Calculated properties

We ran r2SCAN meta-GGA on YMnCoSi2 (space group I-4m2, #119) and found that its magnetic moment is 0.69 μB/atom. We ran HSE06 hybrid DFT on Bi8S9 (space group R-3m, #166) and found that its calculated band gap is 0.00 eV. When Ba2Np2O7 (space group Imma, #74) is calculated with r2SCAN+U, the mean Bader basin volume (Ba) is 24.5 Å³, the mean Bader basin volume (Np) is 15.5 Å³ and the mean Bader basin volume (O) is 15.5 Å³. When Rh6CuGa5 (space group Cmmm, #65) is calculated with r2SCAN meta-GGA, the nearest neighbours (Rh–Ga) is 2.55 Å and the nearest neighbours (Rh–Cu) is 2.61 Å. We ran r2SCAN+rVV10 on Y4InS2 (space group Cmcm) and found that its unscreened plasma energy of free electrons is 2.58 eV, its least unscreened plasma energy over polarisations is 1.75 eV, its lowest plasmon is 13.43 eV, its sunlight absorbed by an opaque piece is 51 %, its daylight through a 10 nm film is 36 % and its width of hyperbolic range is 0.00 eV. We ran r2SCAN+rVV10 shifted to the HSE06 gap on CsRbNpS3 (space group C2/c) and found that its calculated onset above band gap is 0.17 eV, its onset of direct absorption at 10 per μm is 2.43 eV, its direct absorption at 589 nm is 0.00 per μm and its efficiency of an ideal solar cell 0.5 μm thick by direct absorption is 14.5 %. We ran HSE06 hybrid DFT on Fe3OF7 (space group Cc) and found that its calculated least direct gap is 4.01 eV. We ran r2SCAN meta-GGA on Na2PbV2O7 (space group R32, #155) and found that its electrons per atom (filled shells, Pb 6s) is 1.8, its band centre from the valence band top (filled shells, Pb 6s) is -5.12 eV, its electrons per atom (filled shells, Pb 6p) is 0.8, its band centre from the valence band top (filled shells, Pb 6p) is -3.35 eV, its electrons per atom (filled shells, V 3d) is 3.0 and its band centre from the valence band top (filled shells, V 3d) is -3.33 eV. We ran r2SCAN meta-GGA on CsK2Mg3H9 (space group R-3m, #166) and found that its energy above hull is 34 meV/atom, its cohesive energy is 2.22 eV/atom and its density is 2.15 g/cm³. When Y4PdAg2Al (space group R-3m, #166) is calculated with r2SCAN meta-GGA, the unscreened plasma energy of free electrons is 3.86 eV, the least unscreened plasma energy over polarisations is 3.50 eV, the lowest plasmon is 11.82 eV, the plasmonic quality −ε1/ε2 at 633 nm is 0.21, the sunlight absorbed by an opaque piece is 43 % and the daylight through a 10 nm film is 40 %. We ran r2SCAN meta-GGA on Sc5TiCu6 (space group Immm, #71) and found that its states at the Fermi level per eV per atom of its element (Sc 3d) is 0.72, its states at the Fermi level per eV per atom of its element (Ti 3d) is 1.37 and its states at the Fermi level per eV per atom of its element (Cu 3d) is 0.10. When FeTi2O2(PO4)2 (space group P21/c) is calculated with HSE06 hybrid DFT, the calculated least direct gap is 2.67 eV. When Rb3Cr2PuSe6 (space group C2/m, #12) is calculated with r2SCAN+rVV10, the magnetic moment is 0.92 μB/atom. We ran HSE06 hybrid DFT on magnesium amidoborane monoammoniate (space group P21/c, #14) and found that its calculated band gap is 6.59 eV. We ran r2SCAN meta-GGA on Ti4P3 (space group I-43d, #220) and found that its field gradient Vzz (Ti) is 0.98 ×10²¹ V/m², its field gradient's asymmetry (Ti) is 0.00, its quadrupole coupling size (Ti) is 5.84 MHz, its highest NQR line (Ti) is 1.25 MHz, its field gradient Vzz (P) is 3.72 ×10²¹ V/m² and its field gradient's asymmetry (P) is 0.00. When RaH2Cl4 (space group Fddd, #70) is calculated with r2SCAN+rVV10, the calculated least direct gap is 6.08 eV and the calculated band gap with spin-orbit coupling is 6.07 eV.